DFT results

Compound; Space group; Functional; Remark; Result
CaZnSSe; P6_3mc, #186; DFT-HSE06; -; "calculated smallest direct gap 2.588 eV; hole mass (harmonic mean over directions) 0.506 m_e"
Ni3Bi2Te2; C2/m; PET-OMat-S (machine-learned potential); without LO-TO splitting; highest zone-center phonon 195 cm⁻¹